Simulation summary

RPBE ΔSCF on r²SCAN+rVV10 geometries gives a C atom (bonded to H and 2 C, and to 2 Pd of the surface) of intact adsorbed Ru(EtCp)2 on bare Pd(111) (coverage 0.95 per nm²) (remark: not checked against measurements; partly dissociated, with a bond stretched by over 18%) a C 1s core-level shift (CLS), vacuum-aligned by adding the adsorbate-free surface's work function, referenced to C bonded to H, 2 C and Ru in an isolated Ru(EtCp)2 molecule (heavy-neighbour distances 1.43, 1.43 and 2.18 Å) of -0.50 eV.

r²SCAN+rVV10 predicts that a gain peak (mostly the umbrella of CH3 bonded to Si; the lower in wavenumber of 2 such) in the infrared difference spectrum (after less before, reacting groups only, field normal to the surface, 20 cm-1 line width) of the step O-H* + SiMe3(NMe2) → O-SiMe3* + HNMe2 on hydroxylated bixbyite Y2O3(111) surface with 3.1 bridging OH/nm² (1.9 nm² per periodic cell) (remark: not checked against measurements; the product may have lower forms) has a height-matched single-line IR intensity gained per simulation cell of 13 km/mol.